Simulation summary

Within PBEsol, a neutral Ga interstitial in Ba₃CaGa₃ (space group P6₃/mmc) (42-atom supercell) is found to have a density of states within about 0.4 eV of the Fermi energy of 0.595 states/eV per atom.